Calculated properties

Formula & Space group & Method & Elastic constant (C11) [GPa] & Elastic constant (C12) [GPa] & Elastic constant (C13) [GPa] & Elastic constant (C33) [GPa] & Elastic constant (C44) [GPa] \\
\hline
hexagonal CLa$_{3}$Sb & P6$_{3}$/mmc & r2SCAN+rVV10 & 94.0 & 41.5 & 18.5 & 97.8 & 21.4 \\